Q: What does HSE06 ΔSCF on r2SCAN+rVV10 geometries give for a surface O atom (bonded to Si, and to Al of the adsorbate; 0.3 Å below the adsorbate-free surface's top heavy atom) beside the adsorbed product of the step O-H* + AlCl3 → O-AlCl2* + HCl on OH-terminated amorphous SiO2 (4.1 OH nm⁻²) (coverage 0.69 per nm²) (remark: its lab check passed, but had no case like this; one small patch, and a learned potential made the glass; the surface is metastable, as it has a lower form; the product may have lower forms)?
A: The BE(O 1s) relative to E_vac of the surface prior to adsorption (single-line experimental calibration) is 537.10 eV and the O 1s chemical shift referenced to the substrate's own O 1s line is -1.07 eV.

Q: What does PBEsol ΔSCF on r2SCAN+rVV10 geometries give for an O atom (bonded to C and Al; accepting 2 H bonds from O) of intact adsorbed AlMe2(OiPr) on hydroxylated α-Al2O3(0001), with 15.3 bridging OH per nm² (coverage 0.73 per nm²) (remark: its lab check passed, but had no case like this)?
A: The BE(O 1s) relative to E_vac of the surface prior to adsorption (single-line experimental calibration) is 535.41 eV and the O 1s chemical shift referenced to the substrate's own O 1s line is 1.07 eV.

Q: What does PBEsol ΔSCF on r2SCAN+rVV10 geometries give for an O atom (bonded to C, and to Hf of the surface) of intact adsorbed MeCHO on HfO2(-111) (monoclinic, hydroxylated, 2.3 terminal OH nm⁻² + 2.3 bridging OH nm⁻²) (coverage 0.76 per nm²) (remark: its lab check passed, but had no case like this; a bond of the surface opens)?
A: The BE(O 1s) relative to E_vac of the surface prior to adsorption (single-line experimental calibration) is 535.79 eV and the O 1s chemical shift referenced to the substrate's own O 1s line is 0.44 eV.